DFT results

- amorphous HfO2 with 6.7 OH per nm², reaction [C6H5O3P]H* + Hf(NMe2)4 → [C6H5O3P]Hf(NMe2)3* + HNMe2 (Hf(NMe2)4 = tetrakis(dimethylamido)hafnium) at a full inhibitor layer of phenylphosphonic acid (bound by PhPO3H2 + OH* → PC6H5O3* + H* + H2O; 3.3 per nm²), 1.19 nm² cell: r2SCAN+rVV10 (remark: one patch of a glass that a learned potential made) atoms-in-molecules (AIM) charge of the reacting H atom at the transition state 0.59 e, atoms-in-molecules (AIM) charge of the reacting O atom at the transition state -1.47 e, atoms-in-molecules (AIM) charge of the reacting Hf atom at the transition state 2.40 e, atoms-in-molecules (AIM) charge of the reacting N atom at the transition state -1.26 e
- bare TiN(100), Mo(CO)6 adsorbed on a full inhibitor layer of hexanethiol (bound by HexSH → C6H13S* + ½ H2; 5.6 per nm²), 1.78 nm² cell, gas at 10 Pa: transition-state theory on r2SCAN+rVV10 (remark: not checked against measurements; its electronic state is in doubt; with estimated vibrations) log10 of the equilibrium fractional coverage by the intact molecule at 250 °C, ignoring reactions -10.4